Simulation summary

DFT-LDA gives Sr substituting for Ca in Ca2RuIr3Si4 [P-4m2] (1 in 8) (remark: doubtful: it includes the strain energy of another functional's geometry) a substitution energy of 0.4 eV.
r²SCAN+SOC predicts that Hf substituting for Ti (site 2 of 4) in Ti9NbZn2 [P4/mmm] (1 in 18) has a mean density of states in a window of roughly ±0.4 eV centred on E$_F$ of 1.214 states/eV per atom.
DFT (r2SCAN) gives Mg7ZnSeTe7 [Pmm2] a cell volume per atom of 32 Å3/atom.
HSEsol gives the (101) silver aluminium diselenide surface [P4$_2$/m] (17.2 Å thick film) an electron affinity of 3.2 eV.
HSE12 gives a neutral N vacancy (next to 3 Cr and 3 Nb) in Nb2MoCrN4 [Pm] (32-atom cell) a net spin magnetisation per cell of 0.102 μB and a largest atomic spin magnetic moment of 2.984 μB.
hybrid DFT (HSE06) gives chlorine replacing selenium (3-fold site) in BaCd$_2$Cs$_2$Se$_4$ [C2/m] (1 out of 12) a substitution energy of 0.4 eV.
TM gives neutral antisite silicon on the ruthenium sublattice in LiRuSiTa [F-43m] (32-atom supercell, referenced to the pure elements) (remark: doubtful) a formation energy of 4.8 eV.
DFT-LDA predicts that the neutral oxygen interstitial in MgNiSc [P4/mmm] (supercell size: 24 atoms) has a mean density of states in a window of roughly ±0.4 eV centred on E$_F$ of 0.611 states/eV per atom.
PET-OMAD-S (machine-learned potential) gives the (110) ordered Ta$_{0.25}$Nb$_{0.75}$Ru surface [P4/mmm] (4.3 Å thick film) a surface energy of 2.2 J m-2.
DFT (r2SCAN) gives the (010) Ga$_2$La$_3$Ni$_4$ surface [C2/m] (4.2 Å thick film) a work function Φ of 2.8 eV.
DFT (PBEsol) predicts that Ba$_2$O$_8$Zr$_3$ [C2/m] has a θ$_D$ from the mean sound velocity of 365.8 K.
r²SCAN+D3(BJ)-ATM gives the (100) PdRb$_2$SSe surface [Cmc2$_1$] (3.7 Å thick film) a calculated energy gap of 0.9 eV.
HISS gives a sheet of W3MoS4Te4 [Cm] (2 layers) an electron affinity of 3.7 eV.
DFT-LDA predicts that a two-dimensional crystal of S$_4$SnV [C2/m] (2-layer stack) has a work function Φ of 6.2 eV.
DFT (PBEsol) predicts that the (110) surface of Cs2ThH2S4 [P-1] (9.8 Å film) has an electron affinity of 2.1 eV.
DFT (r2SCAN) predicts that a neutral magnesium monovacancy in AgBaInMg$_2$ [I4mm] (supercell size: 45 atoms) has a mean density of states in a window of roughly ±0.4 eV centred on E$_F$ of 0.665 states/eV per atom.
DFT (r2SCAN) predicts that ordered SrYCuSe$_{0.5}$S$_{0.5}$Te$_2$ [Amm2] has a theoretical density of 5.609 g/cm3, an average nearest-neighbor distance of 2.690 Å, a lattice constant a of 10.67 Å, a lattice constant b of 4.257 Å, a lattice constant c of 14.37 Å and an avg. distance from Se to its 2 NNs of 2.519 Å.
PBEsol+DMFT gives chromium replacing vanadium (8-fold site) in Mn5Si3-type pentavanadium trisilicide (1 out of 20) a long-time d-shell moment in the paramagnet (maximum over sites) of 0.441 μB and a maximum instantaneous local moment of a d shell of 1.947 μB.
PET-MAD-S 1.6+D3(BJ) (machine-learned potential) predicts that CuAgGa2Se4 [I-4] has a cell volume per atom of 23 Å3/atom.
DFT (PBEsol) predicts that cadmium replacing aluminum in Al$_2$MnO$_8$W [Cmmm] (1 out of 4) has a net spin magnetisation per cell of 5 μB and a largest atomic spin magnetic moment of 2.384 μB.
optB88-vdW gives a neutral platinum monovacancy in Pt$_3$Te$_8$ [R-3] (supercell size: 33 atoms) a mean density of states in a window of roughly ±0.4 eV centred on E$_F$ of 0.484 states/eV per atom.
HSEsol predicts that the (100) ordered Mg$_{0.5}$Zn$_{0.5}$Se surface [Pmn2$_1$] (6.1 Å thick film) has an ionization energy of 6.5 eV.
HISS+SOC predicts that the (110) AlIr$_2$Zn surface [Fm-3m] (8.5 Å thick film) has a calculated energy gap of 0.0 eV.
DFT (PBEsol) predicts that cadmium replacing zinc (next to 4 Au and 4 Zn) in AuZn$_2$Zr [F-43m] (1 out of 16) has a mean density of states in a window of roughly ±0.4 eV centred on E$_F$ of 0.343 states/eV per atom.
hybrid DFT (HSE06) gives the (0001) Au$_6$Bi$_2$Ge surface [P-3m1] (11.6 Å thick film) (remark: doubtful: it includes the strain energy of another functional's geometry) a surface energy of 0.6 J m-2.
DFT (r2SCAN) gives aluminum replacing indium (site 2 of 2) in ordered Sc$_{0.2}$In$_{0.4}$Ga$_{0.4}$N [Cm] (1 out of 6) a lattice constant a of 11.02 Å, a lattice constant b of 3.336 Å, a lattice constant c of 8.226 Å, a ⟨d$_{NN}$⟩ (dopant site, 4-fold coordination) of 1.913 Å and a relative change in mean atomic volume of -2.628 %.
r²SCAN-L gives AuFeGa$_2$Rh$_4$ [P4/mmm] a mean density of states in a window of roughly ±0.4 eV centred on E$_F$ of 0.707 states/eV per atom, a spin polarisation in the vicinity of the Fermi level of -2.05 % and a largest atomic spin magnetic moment of 3.123 μB.
hybrid DFT (HSE06) gives the (100) Ge$_3$N$_4$O$_3$Y$_2$ surface [P-42$_1$m] (3.9 Å thick film) a calculated energy gap of 2.9 eV.
HSE06+D3 gives a two-dimensional crystal of indium(II) telluride [R-3m] (3-layer stack) a cleavage energy E$_{cl}$ of 0.2 J m-2.
vdW-DF-C09 predicts that a thin (001)-oriented layer of FeIr$_3$Ru (thickness: approx. 10 Å, indexing: ordered cell, substitution: Pd for outermost Ir) has a magnetic moment of 0.4 μ_B/atom.
HSE12s gives the (010) surface of Nb5V [C2/m] (6.8 Å film) (remark: doubtful) a mean density of states in a window of roughly ±0.2 eV centred on E$_F$ of 1.034 states/eV per atom.
DFT (r2SCAN) gives neutral interstitial aluminum in ordered Sc$_{0.5}$Ga$_{0.25}$Al$_{0.25}$N [Pm] (supercell size: 32 atoms) a maximum host-atom displacement of 0.791 Å.